Calculated properties

[transition-state theory on r2SCAN+rVV10] bare α-quartz SiO2(0001), closed by siloxane bridges, etch step (*O)2SiF2 + H2O(g) → (*O)SiF2(OH) + *OH (H2O breaking the Si-O back bond; once the site has reacted with 2 HF), 1.44 nm² surface cell (remark: this method missed its lab check on barriers): log10 of the rate of crossing the barrier in s⁻¹ (from the gas at 1 Torr, per free site, 25 °C) = -8.9, log10 of the rate of crossing the barrier in s⁻¹ (from the gas at 1 Torr, per free site, 250 °C) = -4.6, log10 of the rate of crossing the barrier in s⁻¹ (from the gas at 1 Torr, per free site, 600 °C) = -2.1, log10 of the rate constant of crossing the barrier in s⁻¹ (from the adsorbed state, 25 °C) = -4.7, log10 of the rate constant of crossing the barrier in s⁻¹ (from the adsorbed state, 250 °C) = 1.7, log10 of the rate constant of crossing the barrier in s⁻¹ (from the adsorbed state, 600 °C) = 5.0